According to HSE06, a neutral vacancy on the platinum sublattice (site 3 of 3) in La2YPt4Ga3 (C222, No. 21) (supercell size: 30 atoms) has a DOS near E_F (about ±0.4 eV) of 0.532 states/eV per atom.